Calculated properties

When a Hf atom (in C7H11HfN; bonded to N and 5 C, and to 3 O of the surface) of the adsorbed product of the step O-H* + O-Hf(C5H5)(NMe2)2* → (O)2Hf(C5H5)(NMe2)* + HNMe2 (earlier: HfCp(NMe2)3 binds at O-H and loses NMe2 as HNMe2) on (001)-oriented monoclinic ZrO$_2$ after surface hydroxylation (7.5 × 10¹⁴ OH/cm² in bridging sites) (adsorbed at a surface density of 0.93 × 10¹⁴ per cm²) is calculated with r²SCAN ΔSCF on r²SCAN+rVV10 geometries (remark: its lab check passed, but had no case like this; its calibration, in a metal, may not carry over; the product may have lower forms; less sure for a transition metal in a compound), the core-level Hf 4f7/2 binding energy (from the vacuum level of the adsorbate-free surface, calibrated to one measured line) is 21.21 eV.
When In diffusing by the vacancy mechanism in Ti$_2$AlN in P6$_3$/mmc, no. 194 (replacing aluminum, with an aluminum-site vacancy as its partner) is calculated with optB86b-vdW on r²SCAN geometries (remark: not checked against measurements; activation energies built on it missed their lab check), the migration barrier (within the (001) plane) is 0.71 eV and the top of the highest hop in which the guest moves (above the lowest guest-vacancy pair) is 0.63 eV.
We ran optB88-vdW//rev-vdW-DF2 on the step H$_2$O* + I* → HI* + OH* on Mo$_5$Si$_3$(110) with Si termination (remark: not checked against measurements) and found that its reaction energy (each species adsorbed separately) is 0.91 eV.
We ran r²SCAN+rVV10 on a Cl atom (in Cl4Ta; bonded to Ta, and to Zn of the surface; one of 2 alike) of reacted TaCl5 (split into Cl4Ta (on F, O and Zn) and Cl (on Zn)) on wurtzite ZnO(10$\bar{1}$0) face after fluorination to 11.9 F atoms per nm² (adsorbed at a surface density of 0.75 × 10¹⁴ per cm²) (remark: the surface is metastable, as it has a lower form; other products may be lower) and found that its bond length Cl-Ta is 2.59 Å, its bond length Cl-Zn (to the surface) is 2.25 Å and its height above the adsorbate-free surface's top heavy atom is 1.7 Å.
We ran HSE06 on r²SCAN geometries on interstitial Na in amorphous Sc$_2$O$_3$ (E$_F$ at midgap) (remark: not checked against measurements; a learned potential made the glass) and found that its most stable charge state is 1 e.
We ran rev-vdW-DF2//r²SCAN+rVV10 on the reaction P(SiH3)3(g) → P(SiH3)2* + SiH3* (dissociative adsorption; the two halves go to facing atoms of two dimer rows) at whichever two nearby dimer atoms give the lowest path (bare Ge and bare Ge) on clean Ge(001)-2×1 (2.56 nm² cell) (remark: not checked against measurements) and found that its adsorption energy before reaction (negative if bound) is -1.25 eV, its reaction energy (from the separated reactants to the product) is -1.28 eV and its reaction energy (from the separated reactants to the product, at the best site found) is -1.82 eV.
We ran HSE06 on r²SCAN geometries on an O atom (bonded to 3 In; to 4 In without the defect; 2.80 Å from the defect) at an O vacancy (charge +2; the missing O was bonded to 2 In and 1 Ga; nearest metals In at 2.0 Å, In at 2.3 Å, Ga at 2.5 Å, In at 3.1 Å and In at 3.4 Å) in amorphous InGaZnO_x (In/Ga/Zn molar ratio 2/1/1) (remark: such values missed their lab check; a learned potential made the glass; includes a lasting rearrangement of the glass) and found that its quadrupole coupling C_Q of ¹⁷O is 4.25 MHz.
We ran PBE0-D3(BJ)/SMD//B3LYP-D4 with 12 explicit outer waters on the binding of I⁻ to [Pd(H₂O)₄]²⁺ in aqueous solution to form [PdI(H₂O)₃]⁺ and H₂O (remark: the same calculation in ωB97M-V/SMD missed its lab check; the method's mean absolute error on like measurements is 3.3 log units; a structure keeps a stray imaginary mode) and found that its log10 of the binding constant at 25 °C is 7.9.